Computed values

Q: What does r2SCAN give for HfCoNiSi3 (space group R3m) (+1% biaxial strain in the (0001) plane)?
A: The strain normal to the (0001) plane is -0.878 %.

Q: What does HSE06 give for Al₄Ir₅Mo (space group P4/mmm)?
A: The density of states within about 0.2 eV of the Fermi level is 0.125 states/eV per atom.

Task: estimate the HSE12s result for Rb₄H₄TeSSe₂ (space group Cm) (in the Cs₄H₄TeSSe₂ lattice).
Answer: theoretical smallest direct gap 3.342 eV

Task: estimate the r2SCAN result for ZnBe₃Se₃Te (space group Pm).
Answer: density 4.757 g/cm³, mean distance to the nearest neighbour 2.313 Å, lattice constant a 6.299 Å, lattice constant b 3.805 Å, lattice constant c 6.653 Å and β of the conventional cell 90.33 °

Task: estimate the r2SCAN result for SrPtAuZn (space group R3m).
Answer: volume 22.5 Å³ per atom

Task: estimate the PBEsol result for IrRbKCsH₆ (space group F4̄3m).
Answer: elastic Debye temperature 207.6 K

Q: What does PBEsol give for Pt₂PbSrBa₂O₆ (space group Cm) (ε_biax = +1.6% in the (010) plane, all other strains zero)?
A: The theoretical smallest direct gap is 0.907 eV.

Task: estimate the PET-OMAD-S (machine-learned potential) result for Al₅ZrTi₂ (space group I4/mmm).
Answer: elastic constant C44 96.36 GPa, Poisson's ratio (Hill average) 0.212, longitudinal speed of sound in a polycrystal 7.035 km/s, transverse speed of sound in a polycrystal 4.252 km/s and elastic Debye temperature 551.1 K

Q: What does r2SCAN+D3(BJ) give for VClBr₃ (space group Pmn2₁) (at 3 gigapascals)?
A: The largest spin moment on one atom is 0.976 μB.

Task: estimate the BLYP+D4+SOC result for Li₃FrS₂ (space group P3̄m1) (remark: without LO-TO splitting).
Answer: highest zone-center phonon frequency 668 cm⁻¹

Task: estimate the AM05 result for NbTaGe₂Si₂ (space group Amm2) (remark: doubtful: it includes the strain energy of another functional's geometry).
Answer: formation energy -0.43 eV per atom

Task: estimate the PBEsol result for FeReB₂ (space group Amm2).
Answer: volume 8.9 Å³ per atom

Q: What does PBEsol give for Mg2La2Pd (space group I4/mmm)?
A: The volume is 26.3 Å³ per atom.

Task: estimate the r2SCAN result for LaAgGa2Al (space group I-4m2).
Answer: resistivity from phonons at 300 K (in the basal plane) 15.81 μΩ cm, resistivity from phonons at 300 K (along c) 30.15 μΩ cm, electron-phonon coupling constant λ 0.274 and electrons' mean free path at 300 K 13.29 nm

Task: estimate the PBEsol result for CuSbTe (space group Pnma).
Answer: bulk modulus 53 GPa

Task: estimate the SevenNet-l3i5 (machine-learned potential) result for PtNbTa (space group Fmmm) (remark: doubtful: it relaxed to a cell whose proportions differ from the given one's by over 8%).
Answer: volume 18.1 Å³ per atom

Task: estimate the r2SCAN result for Hf₂TaZr (space group Fm3̄m).
Answer: density of states within about 0.2 eV of the Fermi level 1.800 states/eV per atom and mean Fermi velocity 3.201 10⁵ m/s

Q: What does r2SCAN give for Al2B4N3P3 (space group C222) (+1.5% uniaxial strain along [100])?
A: The lowest optical phonon at the zone centre (negative if imaginary) is 184.0 cm⁻¹, the mean lattice thermal conductivity at 300 K is 28.70 W/(m K) and the mean lattice thermal conductivity at 300 K with a single isotope of each element is 28.95 W/(m K).

Q: What does PBEsol give for ZrScSi₂As₂ (space group P4mm)?
A: The bulk modulus is 112 GPa.

Q: What does HSE06 give for VTaCN (space group P3̄m1)?
A: The volume is 10.0 Å³ per atom.

Q: What does MACE-MPA-0 (machine-learned potential) give for Al₂Y (space group P6/mmm) ((0001)-plane biaxial strain: -2%) (remark: without LO-TO splitting)?
A: The highest zone-center phonon frequency is 381 cm⁻¹.

Task: estimate the HSE06 result for Pb4SSe2Te (space group Cmmm).
Answer: formation energy -0.55 eV per atom

Q: What does PET-MAD-S 1.6 (machine-learned potential) give for TaSb2 (space group P-1)?
A: The volume is 22.7 Å³ per atom.

Task: estimate the rVV10 result for HgP₂ (space group P6₃/mmc) (at 2 gigapascals) (remark: without LO-TO splitting).
Answer: highest zone-center phonon frequency 515 cm⁻¹

Task: estimate the WC result for Al₂Pt₂Ir (space group P3̄m1) (at 5 gigapascals).
Answer: density of states within about 0.2 eV of the Fermi level 0.235 states/eV per atom

Q: What does rMS-RPBEl give for KRbSeS (space group P3m1)?
A: The hole mass (harmonic mean over directions) is 2.654 m_e.

Task: estimate the r2SCAN+D3(BJ)+SOC result for AlZn₂KS₄ (space group I4̄2m).
Answer: volume 21.5 Å³ per atom

Task: estimate the EV93 result for TiRbFrCl₆ (space group F4̄3m) (in the FrCsTiCl₆ lattice).
Answer: theoretical smallest direct gap 2.459 eV

Task: estimate the r2SCAN+rVV10 result for InVO4 (space group Cmcm) (+2.25% shear strain between [010] and [001]).
Answer: energy relative to the unstrained cell 1.036 meV/atom and shear stress 1.105 GPa

Q: What does OFR2 give for Y₃Sb₂Se (space group C2/m)?
A: The density of states within about 0.4 eV of the Fermi level is 0.317 states/eV per atom.

Task: estimate the optPBE-vdW result for Sc₂Y (space group R3̄m).
Answer: density of states within about 0.2 eV of the Fermi level 1.759 states/eV per atom and mean Fermi velocity 2.072 10⁵ m/s

Q: What does LDA give for ilmenite-type ZnGeO₃?
A: The theoretical band gap is 2.37 eV.